Crystal & System & Functional & Remark & Result \\
\hline
wurtzite zinc oxide & point defect As_O, charge -1, atom: Zn with 3 O at 1.99 Å and 1 As at 2.28 Å, 2.3 Å from the defect & r²SCAN ΔSCF & such values missed their lab check, which had only other elements & Zn 2p BE shift vs. pristine crystal -0.61 eV; initial-state contribution to the Zn 2p core-level shift relative to the perfect crystal -0.03 eV; final-state relaxation contribution to the Zn 2p BE shift from the perfect-lattice value -0.58 eV \\
low-density non-crystalline InGaZnO4 (mass density 5.24 g/cm³) & Zn atom (with a share of the trapped electrons; neighbours O at 1.95 and 2.18 Å; H at 1.97 Å; nearest metal In at 2.61 Å; 1.47 Å from the defect) at an O vacancy holding one H (charge -1; as H on metal; the missing O was bonded to 1 In, 1 Ga and 1 Zn; nearest metals Zn at 1.5 Å, Ga at 1.9 Å, In at 2.2 Å, Zn at 2.7 Å and In at 3.1 Å) & r²SCAN ΔSCF & not checked against measurements; a learned potential made the glass; metals trap two of the electrons, and in HSE06 such forms are almost never as stable as charge +1; without the cell's charged background, about 0.2 eV higher per unit of positive charge & zinc 2p core-level binding energy minus its mean value in the film without defects 0.62 eV \\
amorphous oxide with a metal composition of In:Ga:Zn = 1:3:2 & Zn atom (neighbours O at 1.86, 1.93 and 1.95 Å; nearest metal Ga at 2.91 Å; 3.51 Å from the defect) at interstitial H (charge +1; as a hydroxyl; nearest metals Ga at 2.4 Å, Ga at 2.5 Å, Ga at 2.5 Å, Ga at 2.7 Å and In at 3.2 Å) & LAK ΔSCF on r²SCAN geometries & not checked against measurements; a learned potential made the glass; without the cell's charged background, about 0.2 eV higher per unit of positive charge & zinc 2p core-level binding energy minus its mean value in the film without defects 0.83 eV \\
a-HfO2 on a-InGaZn4O7 & Zn atom (bonded to 4 O at 1.93 to 2.13 Å; 6.9 Å into the amorphous InGaZn4O7 from the interface) in a stack & HSE06 ΔSCF & atoms' shifts narrowly missed their lab check; one small model of the interface & Zn 2p core-level shift with respect to the mean binding energy in the a-InGaZn4O7 interior -0.18 eV \\
amorphous In-Zn oxide (In:Zn = 1:3) & Zn atom (neighbours O at 1.92, 1.94 and 1.94 Å; H at 1.64 Å; nearest metal Zn at 2.68 Å; 1.64 Å from the defect) at an O vacancy holding one H (charge -1; as H on metal; the missing O was bonded to 1 In and 3 Zn; nearest metals Zn at 1.5 Å, Zn at 1.8 Å, In at 2.0 Å, Zn at 2.5 Å and Zn at 3.1 Å) & LAK ΔSCF on r²SCAN geometries & not checked against measurements; a learned potential made the glass; it may ionize in a larger cell; metals trap two of the electrons, and in HSE06 such forms are almost never as stable as charge +1; without the cell's charged background, about 0.2 eV higher per unit of positive charge & zinc 2p core-level binding energy minus its mean value in the film without defects -0.10 eV \\
amorphous In-Ga-Zn oxide (In:Ga:Zn = 2:1:2) & Zn atom (with a share of the trapped electrons; neighbours O at 1.88, 2.03 and 2.26 Å; nearest metal Zn at 2.45 Å; 1.56 Å from the defect) at an O vacancy (charge 0; the missing O was bonded to 1 In and 3 Zn; nearest metals Zn at 1.5 Å, Zn at 1.6 Å, In at 2.0 Å, Zn at 3.1 Å and Ga at 3.6 Å) & HSE06 ΔSCF on r²SCAN geometries & not checked against measurements; a learned potential made the glass & zinc 2p core-level binding energy minus its mean value in the film without defects 0.02 eV \\
amorphous In-Zn-O with In:Zn = 1:1 & Zn atom (neighbours O at 1.93, 1.97 and 2.20 Å; H at 1.59 Å; nearest metal Zn at 2.78 Å; 1.59 Å from the defect) at an O vacancy holding one H (charge -1; as H on metal; the missing O was bonded to 2 In and 1 Zn; nearest metals In at 1.6 Å, In at 1.8 Å, Zn at 2.3 Å, In at 3.2 Å and In at 3.3 Å) & HSE06 ΔSCF on r²SCAN geometries & not checked against measurements; a learned potential made the glass; the structure isn't a minimum in HSE06; it may ionize in a larger cell; metals trap two of the electrons, and in HSE06 such forms are almost never as stable as charge +1; without the cell's charged background, about 0.2 eV higher per unit of positive charge & zinc 2p core-level binding energy minus its mean value in the film without defects 0.30 eV \\
amorphous oxide with a metal composition of In:Ga:Zn = 1:3:6 & Zn atom (with a share of the trapped electrons; neighbours O at 1.93, 2.05 and 2.06 Å; nearest metal Zn at 2.50 Å; 3.02 Å from the defect) at interstitial H (charge -1; as a hydroxyl; nearest metals Ga at 2.3 Å, Zn at 2.4 Å, Zn at 2.5 Å, Zn at 2.6 Å and Zn at 2.6 Å) & LAK ΔSCF on r²SCAN geometries & not checked against measurements; a learned potential made the glass; metals trap two of the electrons, and in HSE06 such forms are almost never as stable as charge +1; includes a lasting rearrangement of the glass; without the cell's charged background, about 0.2 eV higher per unit of positive charge & zinc 2p core-level binding energy minus its mean value in the film without defects 0.05 eV \\
amorphous In-Zn oxide (In:Zn = 1:5) & Zn atom (neighbours O at 1.98, 1.99 and 2.00 Å; H at 1.71 Å; nearest metal Zn at 3.00 Å; 1.71 Å from the defect) at an O vacancy holding one H (charge -1; as H on metal; the missing O was bonded to 4 Zn; nearest metals Zn at 1.8 Å, Zn at 1.9 Å, Zn at 2.4 Å, Zn at 2.6 Å and Zn at 3.2 Å) & HSE06 ΔSCF on r²SCAN geometries & not checked against measurements; a learned potential made the glass; it may ionize in a larger cell; metals trap two of the electrons, and in HSE06 such forms are almost never as stable as charge +1; without the cell's charged background, about 0.2 eV higher per unit of positive charge & zinc 2p core-level binding energy minus its mean value in the film without defects 0.52 eV \\
amorphous In-Zn-O with In:Zn = 1:2 & metal atom (of those within 4 Å) whose 1s level changes most at an O vacancy (charge +2) & HSE06 ΔSCF on r²SCAN geometries & not checked against measurements; a learned potential made the glass; without the cell's charged background, about 0.2 eV higher per unit of positive charge; some sites include a lasting rearrangement of the glass & ΔEB(Zn 2p) relative to the Zn average in the defect-free film (mean of 4 sites where the atom is Zn) 0.80 eV; lowest Zn 2p binding energy shift among 4 Zn sites with respect to the Zn average in the defect-free film 0.60 eV; highest zinc 2p binding-energy shift among the 4 sites occupied by zinc, with that element's mean in the defect-free film taken as zero 1.16 eV \\
amorphous oxide with a metal composition of In:Ga:Zn = 1:1:4 & Zn atom (neighbours O at 1.91, 1.91, 1.93 and 2.13 Å; nearest metal Zn at 2.71 Å), quenched structure 4, no defects & HSE06 ΔSCF on r²SCAN geometries & not checked against measurements; a learned potential made the glass & zinc 2p core-level binding energy minus its mean value in the film without defects 0.04 eV \\
amorphous oxide with a metal composition of In:Ga:Zn = 2:2:1 & Zn atom (neighbours O at 1.90, 1.94, 1.97 and 2.01 Å; nearest metal Ga at 2.67 Å; 2.49 Å from the defect) at interstitial H (charge +1; as a hydroxyl; nearest metals Zn at 2.3 Å, Zn at 2.5 Å, In at 2.7 Å, Ga at 2.9 Å and Ga at 3.0 Å) & r²SCAN ΔSCF & not checked against measurements; a learned potential made the glass; includes a lasting rearrangement of the glass; without the cell's charged background, about 0.2 eV higher per unit of positive charge & zinc 2p core-level binding energy minus its mean value in the film without defects 0.33 eV \\
amorphous oxide with a metal composition of In:Ga:Zn = 2:1:1 & Zn atom (neighbours O at 1.89, 1.90, 1.95 and 1.98 Å; nearest metal Zn at 2.70 Å; 2.35 Å from the defect) at an O vacancy (charge +2; the missing O was bonded to 2 In and 1 Zn; nearest metals In at 2.2 Å, Zn at 2.4 Å, In at 2.4 Å, In at 3.1 Å and Zn at 3.2 Å) & HSE06 ΔSCF on r²SCAN geometries & not checked against measurements; a learned potential made the glass; without the cell's charged background, about 0.2 eV higher per unit of positive charge & zinc 2p core-level binding energy minus its mean value in the film without defects 0.15 eV \\
a-HfO2 on a-InGaZnO4 & Zn atom (bonded to 4 O at 1.93 to 2.16 Å; 2.2 Å from the defect's centre; 6.8 Å into the amorphous InGaZnO4 from the interface) at an O vacancy (charge 0; 6.5 Å into the amorphous InGaZnO4 from the interface) in a stack & PBEsol ΔSCF on HSE06 geometries & atoms' shifts narrowly missed their lab check; one small model of the interface & ΔEB(Zn 2p) relative to the same atom in the defect-free system 0.40 eV; initial-state component of the Zn 2p CLS vs. the same atom in the defect-free cell 0.78 eV; core-hole screening contribution to the Zn 2p shift with respect to the same atom in the absence of the defect -0.38 eV \\
amorphous Ga-Zn-O with Ga:Zn = 1:5 & Zn atom (with a share of the trapped electrons; neighbours O at 1.94, 2.00 and 2.16 Å; nearest metal Zn at 2.54 Å; 3.7 Å from the defect) at interstitial H (charge -1; as a hydroxyl; nearest metals Zn at 2.4 Å, Zn at 2.4 Å, Zn at 2.6 Å, Zn at 2.6 Å and Zn at 3.3 Å) & r²SCAN ΔSCF & not checked against measurements; a learned potential made the glass; it may ionize in a larger cell; metals trap two of the electrons, and in HSE06 such forms are almost never as stable as charge +1; includes a lasting rearrangement of the glass; without the cell's charged background, about 0.2 eV higher per unit of positive charge & zinc 2p core-level binding energy minus its mean value in the film without defects -0.09 eV \\
a-Al2O3 on a-In3GaZn2O8 & Zn atom (bonded to 4 O at 1.90 to 2.11 Å; 7.1 Å into the amorphous In3GaZn2O8 from the interface) in a stack & PBEsol ΔSCF on HSE06 geometries & atoms' shifts narrowly missed their lab check; one small model of the interface & Zn 2p core-level shift with respect to the mean binding energy in the a-In3GaZn2O8 interior 0.29 eV; Zn 2p BE shift due to initial-state effects, relative to the average BE inside the a-In3GaZn2O8 layer 0.23 eV; Zn 2p binding-energy shift due to final-state effects (reference: average line inside the amorphous In3GaZn2O8 film) 0.06 eV \\
amorphous oxide with a metal composition of In:Ga:Zn = 3:1:2 & Zn atom (neighbours O at 1.83, 1.90 and 1.92 Å; nearest metal Zn at 2.83 Å; 2.49 Å from the defect) at an O vacancy (charge +2; the missing O was bonded to 2 In and 2 Zn; nearest metals Zn at 1.9 Å, In at 2.2 Å, In at 2.3 Å, Zn at 2.5 Å and In at 3.6 Å) & r²SCAN ΔSCF & not checked against measurements; a learned potential made the glass; without the cell's charged background, about 0.2 eV higher per unit of positive charge & zinc 2p core-level binding energy minus its mean value in the film without defects 0.51 eV \\
amorphous oxide with a metal composition of In:Ga:Zn = 5:1:6 & Zn atom (neighbours O at 1.92, 2.00, 2.01 and 2.02 Å; nearest metal Zn at 2.86 Å; 3.33 Å from the defect) at an O vacancy (charge +2; the missing O was bonded to 1 In, 1 Ga and 1 Zn; nearest metals Zn at 2.4 Å, Ga at 2.7 Å, In at 2.8 Å, Zn at 3.2 Å and Zn at 3.3 Å) & HSE06 ΔSCF on r²SCAN geometries & not checked against measurements; a learned potential made the glass; without the cell's charged background, about 0.2 eV higher per unit of positive charge & zinc 2p core-level binding energy minus its mean value in the film without defects -0.32 eV \\